Within DFT (r2SCAN), a neutral Al-on-Co antisite (Al_Co) in Ti2CoAl (I4/mmm) (32-atom supercell) (remark: doubtful: the cells may be in different spin or electronic states, so their differences needn't come from the stated change) is found to have a density of states within about 0.4 eV of the Fermi energy of 0.804 states/eV per atom, a spin polarisation near the Fermi level of 8.42 % and a net spin magnetic moment per cell of 5.747 μB.

Within DFT (r2SCAN), a neutral Mg-on-Zn antisite (Mg_Zn) in Mg2Cu3Zn (P6_3/mmc) (36-atom supercell) is found to have a density of states within about 0.4 eV of the Fermi energy of 0.327 states/eV per atom.

A Hf substitutional on Zr (Hf_Zr) (next to 8 In and 4 Zr) in Zr4AuIn3 (P4/mmm) (1 in every 16 substituted) was studied in hybrid DFT (HSE06), where its density of states within about 0.4 eV of the Fermi energy equals 0.506 states/eV per atom.

Ti2Ag (I4/mmm) was studied in DFT (LDA), where its density of states within about 0.4 eV of the Fermi energy equals 0.836 states/eV per atom.

A neutral In-on-Sc antisite (In_Sc) (10-fold site) in Sc4In2O (I4/mmm) (35-atom supercell) was studied in hybrid DFT (HSE06), where its density of states within about 0.4 eV of the Fermi energy equals 0.274 states/eV per atom.

Within r2SCAN+rVV10, MgScPd6 (P4/mmm) is found to have a density of states within about 0.4 eV of the Fermi energy of 0.770 states/eV per atom.

As substituting for Te in Pd2MnTe4 (I41/amd) (1 in 16) was studied in DFT (r2SCAN), where its density of states within about 0.4 eV of the Fermi energy equals 0.614 states/eV per atom, its spin polarisation near the Fermi level equals -15.86 %, its net spin magnetic moment per cell equals 14.82 μB and its largest local spin magnetic moment μ_spin equals 4.181 μB.

A neutral Sc-site vacancy (V_Sc) (site 4 of 4) in Sc6CoAg2 (Amm2) (27-atom supercell) was studied in r2SCAN+rVV10, where its density of states within about 0.4 eV of the Fermi energy equals 1.204 states/eV per atom.

BaNiSiGe (Pm) was studied in HSEsol, where its density of states within about 0.4 eV of the Fermi energy equals 0.432 states/eV per atom and its mixing energy relative to BaNiGe2 and BaNiSi2 in the Cmcm structure equals 4.904 meV per atom.

V3SiGe5 (C2) was studied in OFR2, where its density of states within about 0.4 eV of the Fermi energy equals 0.501 states/eV per atom.

Zr10Mo10B2C13 (P-1) (close pair) was studied in DFT (r2SCAN), where its density of states within about 0.4 eV of the Fermi energy equals 0.432 states/eV per atom.

Within hybrid DFT (HSE06), a Hf substitutional on Y (Hf_Y) in YCu2Al3 (P6/mmm) (1 in every 6 substituted) is found to have a density of states within about 0.4 eV of the Fermi energy of 0.230 states/eV per atom.

Within DFT (PBEsol), Ti2NbMoSe8 (Cm) is found to have a density of states within about 0.4 eV of the Fermi energy of 0.645 states/eV per atom and a largest local spin magnetic moment μ_spin of 0.000 μB.

Ni6Au2Cu2In5 (P3m1) was studied in DFT (r2SCAN), where its density of states within about 0.4 eV of the Fermi energy equals 0.557 states/eV per atom.

Within hybrid DFT (HSE06), Mg3RhAl3Si2 (P31m) is found to have a density of states within about 0.4 eV of the Fermi energy of 0.292 states/eV per atom.

BaZn5 (Cmcm) was studied in HISS, where its density of states within about 0.4 eV of the Fermi energy equals 0.332 states/eV per atom.

Cl substituting for S in UPS (P4/nmm) (1 in 8) was studied in DFT (LDA), where its density of states within about 0.4 eV of the Fermi energy equals 1.716 states/eV per atom, its spin polarisation near the Fermi level equals 48.45 %, its net spin magnetic moment per cell equals 14.75 μB and its largest local spin magnetic moment μ_spin equals 1.541 μB.

Within AM05, BaSnS3 (Pm-3m) is found to have a density of states within about 0.4 eV of the Fermi energy of 0.480 states/eV per atom.

An Al substitutional on Ge (Al_Ge) in Zr2Fe3Ge (P6_3/mmc) (1 in every 6 substituted) was studied in DFT (r2SCAN), where its density of states within about 0.4 eV of the Fermi energy equals 0.511 states/eV per atom, its spin polarisation near the Fermi level equals -6.36 %, its net spin magnetic moment per cell equals 26.99 μB and its largest local spin magnetic moment μ_spin equals 2.349 μB.

Within DFT (PBEsol), Li substituting for W in WAs2 (C2/m) (1 in 12) is found to have a density of states within about 0.4 eV of the Fermi energy of 0.371 states/eV per atom.

Within optB86b-vdW, RuNi6Zn (P4/mmm) is found to have a density of states within about 0.4 eV of the Fermi energy of 1.408 states/eV per atom.

Hg substituting for In in InGa2 (Fd-3m) (1 in 8) was studied in DFT (r2SCAN) (remark: doubtful), where its density of states within about 0.4 eV of the Fermi energy equals 0.423 states/eV per atom.

A neutral Sb vacancy (site 1 of 2) in Sc4Sb3Te (Cmmm) (32-atom cell) was studied in DFT (r2SCAN), where its density of states within about 0.4 eV of the Fermi energy equals 0.419 states/eV per atom.

A neutral Ru-site vacancy (V_Ru) (next to 6 Al and 2 Ga) in Ru3GaAl2 (Cmmm) (24-atom supercell) was studied in DFT (PBEsol), where its density of states within about 0.4 eV of the Fermi energy equals 0.764 states/eV per atom.

A neutral Sn-on-Se antisite (Sn_Se) (site 2 of 3) in TaSn4S7Se3 (P3m1) (45-atom supercell) was studied in rVV10, where its density of states within about 0.4 eV of the Fermi energy equals 0.282 states/eV per atom.

Within DFT (PBEsol), a Mo substitutional on W (Mo_W) in WPd2 (I4/mmm) (20% Mo doping) is found to have a density of states within about 0.4 eV of the Fermi energy of 0.709 states/eV per atom.

A neutral La vacancy in LaScSn6 (P4/mmm) (32-atom cell) was studied in hybrid DFT (HSE06), where its density of states within about 0.4 eV of the Fermi energy equals 0.434 states/eV per atom.

Within DFT (PBEsol), BaSr3Zn8Al2Sn6 (Fmm2) (remark: doubtful) is found to have a density of states within about 0.4 eV of the Fermi energy of 0.237 states/eV per atom.

Within r2SCAN-L, a Cd substitutional on Mg (Cd_Mg) in CaMg2Au2 (I4/mmm) (1 in every 10 substituted) is found to have a density of states within about 0.4 eV of the Fermi energy of 0.438 states/eV per atom.

Within BEEF-vdW, a S substitutional on Se (S_Se) (site 2 of 4) in Mo3VSe8 (Pmm2) (12.5% S doping) is found to have a density of states within about 0.4 eV of the Fermi energy of 0.364 states/eV per atom.

A neutral Ar interstitial (Ar_i) in La2TiIr4P3 (P-4m2) (30-atom supercell) was studied in SG4, where its density of states within about 0.4 eV of the Fermi energy equals 0.558 states/eV per atom.

A Sb substitutional on Sn (Sb_Sn) (site 2 of 2) in TaSn4Se10 (P-3m1) (1 in every 12 substituted) was studied in r2SCAN+D3(BJ), where its density of states within about 0.4 eV of the Fermi energy equals 0.215 states/eV per atom.